## Fe₃Ti₂TaAs₃ [No. 38]
PET-OMat-S (machine-learned potential) results
V/N: 13.7 Å^3/atom

## CuSr₂O₃ [No. 71], silicon on the copper site, 1 in 5
r²SCAN results
substitution energy E_sub: -2.64 eV

## orthorhombic CuSrO₂, (100) surface plane, 3.6 Å film
r²SCAN+D3(BJ)-ATM results
γ_surf: 0.98 J/m^2

## RuTi₂Sr₃O₉ [No. 65], vanadium on the titanium site, 1 in 4
MS1 results
remark: doubtful
near-Fermi-level density of states (DOS, window half-width ≈ 0.4 eV): 0.121 states/eV per atom
spin polarization around the Fermi energy: -57.05 %
net spin magnetic moment per cell: 3 μ_B
maximum local spin moment: 1.266 μ_B

## Sc2RuCo [Fm-3m], (110) surface, 8.8 Å film
HSE results
computed bandgap energy: 0.00 eV

## NbMoSi [Pnma], (001) surface, 12.0 Å film
SCAN+rVV10 results
computed bandgap energy: 0.00 eV

## Ga₃AlIn₄S₆Se₂, atomically thin sheet
r²SCAN results
ΔE_f: -0.74 eV/atom

## SrYPb6 [Fm-3m]
SCAN results
computed bandgap energy: 0.00 eV

## BiTi₂Zr₂Sb [No. 107], (100) surface plane, 7.9 Å film
GGA-PBEsol results
vacuum work function: 3.90 eV

## AlGa₂InS₆ [No. 15], (001) surface plane, 6.2 Å film
SCAN+rVV10 results
remark: doubtful: it includes the strain energy of another functional's geometry
γ_surf: 0.50 J/m^2

## Ni₉Mn₃PdFe₂ [No. 44]
PET-OMat-S (machine-learned potential) results
G_Hill: 67.38 GPa
modulus of elasticity (Hill average): 176.9 GPa
maximum phonon frequency at Γ (simulation cell): 291.8 1/cm
formation energy referenced to the Imm2 phases of FeMnNi₃ and PdMnNi₃: -7.27 meV/atom
Poisson's ratio from the Hill-averaged bulk and shear moduli: 0.313
longitudinal wave velocity of the polycrystalline aggregate: 5.366 km s⁻¹

## In₂S₂Se [No. 15], (001) surface plane, 11.9 Å film
GGA-PBEsol results
computed minimum vertical band gap: 0.932 eV

## Nb5Ga3, (101) film, about 11 Å thick, with W for the outermost Nb
HISS results
near-Fermi-level density of states (DOS, window half-width ≈ 0.2 eV): 0.531 states/eV per atom

## V₂TaHfS₈ [No. 10]
rev-vdW-DF2 results
ΔE_f: -1.20 eV/atom

## BiTl₅Te₄ [No. 12]
PET-MAD-S 1.6 (machine-learned potential) results
lowest optical phonon frequency at Γ (imaginary shown as negative): 24.71 1/cm

## Ga₂In₃PSb₄ [No. 160]
r²SCAN+SOC results
near-Fermi-level density of states (DOS, window half-width ≈ 0.4 eV): 0.072 states/eV per atom

## RuZrSb [No. 216], lead on the antimony site, 12.5% Pb
MGGAC results
near-Fermi-level density of states (DOS, window half-width ≈ 0.4 eV): 1.069 states/eV per atom

## Cu₃CoSc₄ [No. 123], gold on the copper site (site 1 of 2), 1 in 12
r²SCAN+rVV10 results
near-Fermi-level density of states (DOS, window half-width ≈ 0.4 eV): 0.653 states/eV per atom
spin polarization around the Fermi energy: 3.01 %
maximum local spin moment: 1.286 μ_B

## LaK₂RbBr₆ [No. 146], neutral lanthanum vacancy, 40-atom cell
r²SCAN results
avg. 1NN radial relaxation around the defect (+ outward, − inward): -0.301 angstrom
largest displacement of a host atom: 0.805 angstrom

## AlCu₄Ag₂ [No. 160], nickel on the copper site (site 3 of 4), 6.25% Ni
LDA results
near-Fermi-level density of states (DOS, window half-width ≈ 0.4 eV): 0.310 states/eV per atom

## ZrRu6P4 [P-6m2], neutral P-on-Ru antisite (4-fold site), 33-atom cell
r²SCAN results
near-Fermi-level density of states (DOS, window half-width ≈ 0.4 eV): 0.387 states/eV per atom

## V₂HfP [No. 63]
vdW-DF3-opt2 results
computed bandgap energy: 0.00 eV

## Zn₁₁PdCa [No. 2], silver on the zinc site (next to 1 Ca, 1 Pd and 12 Zn), 1 in 22
r²SCAN+D3(BJ)-ATM+SOC results
near-Fermi-level density of states (DOS, window half-width ≈ 0.4 eV): 0.315 states/eV per atom

## BaSi2 [P4332], neutral Si vacancy, 48-atom cell
B3LYP results
remark: doubtful
computed largest spacing between adjacent energy levels near the Fermi level: 0.467 eV
computed HOMO-LUMO gap: 0.467 eV
experiment: undoped BaSi2 (orthorhombic, BaSi2 type, Pnma): band gap = 1.3 eV (300 K, indirect; one of two listed values)